Calculated properties

crystal, space group, system, method, density of states within about 0.4 eV of the Fermi level [states/eV per atom]
α-chromium, -, -, DFT-PBEsol, 0.781
CaMg2Pd9, "P4/mmm, No. 123", "neutral vacant Pd site (site 1 of 4), calculated in a cell of 24 atoms", DFT-PBEsol, 0.784